| crystal | theory | remark | energy of reaction with all species adsorbed separately [eV] |
|---|---|---|---|
| reaction Ru(CH3CH)Cp(CO)2* → RuCp(CO)2* + CH3CH* on Ru(10-15) | rev-vdW-DF2 | this method puts whole depositions too far uphill | -1.36 |
| reaction MoCp(CO)2(NO)* + O* → Mo(CO)2(NO)* + cyclo[CH(O)CHCHCHCH]* on Mo(321) | r2SCAN+rVV10//rev-vdW-DF2 | this method puts whole depositions too far uphill | 1.08 |